Simulation summary

Crystal  Space group  Method  Near-Fermi-level density of states (DOS, window half-width ≈ 0.2 eV) [states/eV per atom]
LaYBi2  P4/mmm  HSEsol  0.086